DFT results

Al(CH3)2Cl + CuCl → Al(CH3)2Cl2 + Cu reaction with all species adsorbed on Al-terminated θ-CuAl2(001) / RPBE//rev-vdW-DF2 (remark: this method puts whole depositions too far uphill; the surface itself rearranges) / ΔE_rxn (species adsorbed separately) 0.20 eV
the reaction HCHO* → CH2* + O* on Si-terminated C49-TiSi2(021) (axes a < c < b) / rev-vdW-DF2 (remark: not checked against measurements; the surface itself rearranges) / ΔE_rxn (species adsorbed separately) -1.16 eV
the reaction CF* → C* + F* on Ru(0001) / optB88-vdW//rev-vdW-DF2 (remark: not checked against measurements) / ΔE_rxn (species adsorbed separately) -0.36 eV
TiN(111) terminated by a full O overlayer where the next N plane would sit, with one H per three O, reaction O-H* + MoO2Cl2 → O-MoO2Cl* + HCl, 0.93 nm² cell / r2SCAN+rVV10 (remark: not checked against measurements) / reaction energy from the separated reactants to the adsorbed products -0.80 eV / ΔE, separated reactants → separated products -0.31 eV / energy required to desorb the gaseous product 0.49 eV